| Formula | Space group | Theory | Result |
|---|---|---|---|
| YZr4Rh5 | P4/mmm | DFT (r2SCAN) | electrons per atom (filled shells, Y 4d) 2.0; band centre from the Fermi level (filled shells, Y 4d) -2.36 eV; electrons per atom (filled shells, Zr 4d) 2.9; band centre from the Fermi level (filled shells, Zr 4d) -3.11 eV; electrons per atom (filled shells, Rh 4d) 8.3; band centre from the Fermi level (filled shells, Rh 4d) -3.12 eV |
| La4P3F | #65 | r²SCAN+rVV10 | field gradient Vzz (F) 0.57 ×10²¹ V/m²; field gradient's asymmetry (F) 0.17 |